When ordered Mg₀.₅Zn₂.₅Au in Immm, orthorhombic is calculated with r2SCAN, the electron occupation of the 5d subshell per gold atom is 9.8, the mean energy of the filled gold 5d states measured from the Fermi level is -5.48 eV, the electron occupation of the 3d subshell per zinc atom is 10 and the mean energy of the filled zinc 3d states measured from the Fermi level is -7.73 eV.

We ran r2SCAN on AgZn₂F₆ in C2/m, monoclinic and found that its electron occupation of the 4d subshell per silver atom is 9.3, its band center ε_4d − E_VBM of occupied Ag states is -2.43 eV, its electron occupation of the 3d subshell per zinc atom is 9.9, its band center ε_3d − E_VBM of occupied Zn states is -3.76 eV, its electron occupation of the 2p subshell per fluorine atom is 5.7 and its band center ε_2p − E_VBM of occupied F states is -3.49 eV.

When SrPd2GaAl in P4/nmm is calculated with r2SCAN, the electron occupation of the 3p subshell per aluminum atom is 2.2 and the mean energy of the filled aluminum 3p states measured from the Fermi level is -2.63 eV.

When lithium nitridotungstate (Li₆WN₄) in P4₂/nmc, tetragonal is calculated with r2SCAN, the electron occupation of the 5d subshell per tungsten atom is 3.6, the band center ε_5d − E_VBM of occupied W states is -3.31 eV, the electron occupation of the 2p subshell per nitrogen atom is 4.5 and the band center ε_2p − E_VBM of occupied N states is -1.88 eV.

We ran r2SCAN on K₂BaZn₃F₁₂ in R-3m, rhombohedral and found that its electron occupation of the 3p subshell per potassium atom is 6.0, its mean energy of the filled potassium 3p states measured from the Fermi level is -10.40 eV, its electron occupation of the 5p subshell per barium atom is 5.9, its mean energy of the filled barium 5p states measured from the Fermi level is -9.00 eV, its electron occupation of the 3d subshell per zinc atom is 9.7 and its mean energy of the filled zinc 3d states measured from the Fermi level is -4.38 eV.

We ran r²SCAN+rVV10 on Ag3TeSe2 in P21/m and found that its electron occupation of the 4p subshell per selenium atom is 4.7 and its mean energy of the filled selenium 4p states measured from the Fermi level is -2.85 eV.

When Na₂MnNp₂S₆ in C2/m, monoclinic is calculated with r2SCAN, the electron occupation of the 3d subshell per manganese atom is 5.3, the band center ε_3d − E_VBM of occupied Mn states is -2.67 eV, the electron occupation of the 6d subshell per neptunium atom is 2.3, the electron occupation of the 5f subshell per neptunium atom is 3.9, the band center ε_5f − E_VBM of occupied Np states is -0.97 eV and the electron occupation of the 3p subshell per sulfur atom is 4.7.

When V15Pt in Pm-3m is calculated with r2SCAN, the electron occupation of the 3d subshell per vanadium atom is 4.0, the mean energy of the filled vanadium 3d states measured from the Fermi level is -1.39 eV, the electron occupation of the 5d subshell per platinum atom is 8.8 and the mean energy of the filled platinum 5d states measured from the Fermi level is -4.71 eV.

When Cu₂AgIn in Fm-3m, cubic is calculated with r2SCAN, the electron occupation of the 3d subshell per copper atom is 9.8, the mean energy of the filled copper 3d states measured from the Fermi level is -3.09 eV, the electron occupation of the 4d subshell per silver atom is 9.8, the mean energy of the filled silver 4d states measured from the Fermi level is -5.31 eV, the electron occupation of the 5s subshell per indium atom is 1.4 and the mean energy of the filled indium 5s states measured from the Fermi level is -6.35 eV.

We ran r2SCAN on PdCu2Au2Zn2 in C2/m and found that its electron occupation of the 3d subshell per zinc atom is 10 and its mean energy of the filled zinc 3d states measured from the Fermi level is -7.59 eV.

When Ir₂CrGe in I4/mmm, tetragonal is calculated with r2SCAN, the electron occupation of the 4p subshell per germanium atom is 2.9 and the mean energy of the filled germanium 4p states measured from the Fermi level is -5.31 eV.

We ran r²SCAN+U+rVV10 on Rb₃KVCl₆ in R-3c, rhombohedral and found that its electron occupation of the 3p subshell per chlorine atom is 5.7 and its band center ε_3p − E_VBM of occupied Cl states is -3.12 eV.

We ran r2SCAN on half-Heusler MgPtSb and found that its electron occupation of the 5d subshell per platinum atom is 9.3, its mean energy of the filled platinum 5d states measured from the Fermi level is -3.56 eV, its electron occupation of the 5s subshell per antimony atom is 1.7, its mean energy of the filled antimony 5s states measured from the Fermi level is -9.80 eV, its electron occupation of the 5p subshell per antimony atom is 3.9 and its mean energy of the filled antimony 5p states measured from the Fermi level is -3.55 eV.

We ran r2SCAN on Hf₅ZnIn₄ in P4/mmm, tetragonal and found that its electron occupation of the 5p subshell per indium atom is 2.3 and its mean energy of the filled indium 5p states measured from the Fermi level is -3.20 eV.

When erbium hydroxide (Er(OH)₃) in P6₃/m, hexagonal is calculated with r2SCAN, the electron occupation of the 5d subshell per erbium atom is 1.2, the band center ε_5d − E_VBM of occupied Er states is -2.98 eV, the electron occupation of the 2p subshell per oxygen atom is 5.0, the band center ε_2p − E_VBM of occupied O states is -2.62 eV, the electron occupation of the 1s subshell per hydrogen atom is 0.3 and the band center ε_1s − E_VBM of occupied H states is -5.42 eV.

We ran r2SCAN on GdY₂Mg₃HgAl₂ in Amm2, orthorhombic and found that its electron occupation of the 5d subshell per gadolinium atom is 2.4, its mean energy of the filled gadolinium 5d states measured from the Fermi level is -1.46 eV, its electron occupation of the 4f subshell per gadolinium atom is 7.0, its mean energy of the filled gadolinium 4f states measured from the Fermi level is -5.39 eV, its electron occupation of the 4d subshell per yttrium atom is 2.3 and its mean energy of the filled yttrium 4d states measured from the Fermi level is -1.42 eV.

We ran r2SCAN on YRu₂RhC in P4/mmm, tetragonal and found that its electron occupation of the 2p subshell per carbon atom is 3.2 and its mean energy of the filled carbon 2p states measured from the Fermi level is -5.55 eV.

When Ba4Rh2AgZn in P-6m2 is calculated with r²SCAN+rVV10, the electron occupation of the 3d subshell per zinc atom is 10 and the mean energy of the filled zinc 3d states measured from the Fermi level is -7.26 eV.

When RhRuTaO₆ in P4₂nm, tetragonal is calculated with r2SCAN, the electron occupation of the 2p subshell per oxygen atom is 4.9 and the band center ε_2p − E_VBM of occupied O states is -4.61 eV.

When CsAg₂SbSe₄ in I222, orthorhombic is calculated with r²SCAN+rVV10, the electron occupation of the 5p subshell per cesium atom is 6.0, the band center ε_5p − E_VBM of occupied Cs states is -8.08 eV, the electron occupation of the 4d subshell per silver atom is 9.8, the band center ε_4d − E_VBM of occupied Ag states is -3.76 eV, the electron occupation of the 5s subshell per antimony atom is 1.4 and the band center ε_5s − E_VBM of occupied Sb states is -10.99 eV.

When Sr6Ti3MoO14 in Pmm2 is calculated with r²SCAN+U, the electron occupation of the 3d subshell per titanium atom is 1.9, the mean energy of the filled titanium 3d states measured from the Fermi level is -5.13 eV, the electron occupation of the 4d subshell per molybdenum atom is 3.8, the mean energy of the filled molybdenum 4d states measured from the Fermi level is -4.50 eV, the electron occupation of the 2p subshell per oxygen atom is 5.1 and the mean energy of the filled oxygen 2p states measured from the Fermi level is -4.08 eV.

We ran r2SCAN on Ni2RhZn6 in P-3m1 and found that its electron occupation of the 3d subshell per nickel atom is 9.1, its mean energy of the filled nickel 3d states measured from the Fermi level is -1.80 eV, its electron occupation of the 4d subshell per rhodium atom is 8.9, its mean energy of the filled rhodium 4d states measured from the Fermi level is -2.55 eV, its electron occupation of the 3d subshell per zinc atom is 10 and its mean energy of the filled zinc 3d states measured from the Fermi level is -7.72 eV.

When Fe₆NiRh₅ in Immm, orthorhombic is calculated with r2SCAN, the electron occupation of the 3d subshell per iron atom is 6.4, the mean energy of the filled iron 3d states measured from the Fermi level is -3.91 eV, the electron occupation of the 3d subshell per nickel atom is 8.9, the mean energy of the filled nickel 3d states measured from the Fermi level is -2.18 eV, the electron occupation of the 4d subshell per rhodium atom is 8.4 and the mean energy of the filled rhodium 4d states measured from the Fermi level is -3.36 eV.

When MoNiSi in Pnma, orthorhombic is calculated with r2SCAN, the electron occupation of the 4d subshell per molybdenum atom is 5.4, the mean energy of the filled molybdenum 4d states measured from the Fermi level is -2.95 eV, the electron occupation of the 3d subshell per nickel atom is 8.9, the mean energy of the filled nickel 3d states measured from the Fermi level is -2.62 eV, the electron occupation of the 3p subshell per silicon atom is 2.9 and the mean energy of the filled silicon 3p states measured from the Fermi level is -4.50 eV.